Calculated properties

- the reaction H2O2* → OOH* + H* on Rh(111) precovered with 3.0 CH2CHCH2 per nm², 1.01 nm² cell: r2SCAN+rVV10//rev-vdW-DF2 (remark: the same calculation in rev-vdW-DF2 missed its lab check on clean surfaces' barriers; the slab's lower magnetic state isn't used; a reactant or product has no intact minimum; the clean surface's value is doubtful) ΔΔE_TS (covered − clean, each vs. gas phase) 0.13 eV
- the reaction MoF6* → MoF5* + F* on Mo(110) precovered with 14.3 Al per nm², 1.12 nm² cell: optB88-vdW//rev-vdW-DF2 (remark: the same calculation in rev-vdW-DF2 missed its lab check on clean surfaces' barriers; the saddle is mainly another motion than the bond's breaking; the clean surface's value is doubtful; it binds differently on the clean surface) ΔΔE_TS (covered − clean, each vs. gas phase) -1.34 eV
- dissociation of adsorbed CH3OH to adsorbed CH3 and OH on the Ru(0001) surface with CH2CHCHCH2 preadsorbed at a coverage of 2.0 nm⁻², supercell area of 1.02 nm²: r2SCAN+rVV10//rev-vdW-DF2 (remark: the same calculation in rev-vdW-DF2 missed its lab check on clean surfaces' barriers; a structure isn't fully relaxed; a lower path, on which other bonds change too, may exist; it binds differently on the clean surface) ΔΔE_TS (covered − clean, each vs. gas phase) -0.40 eV
- reaction Ir(C2H4)2(acac)* → Ir(C2H4)(acac)* + C2H4* on Ir(111) precovered with 5.6 CO per nm², 1.61 nm² cell, acac: acetylacetonate: RPBE//rev-vdW-DF2 (remark: it binds differently on the clean surface; the clean surface's value is doubtful) ΔΔE_TS (covered − clean, each vs. gas phase) 2.03 eV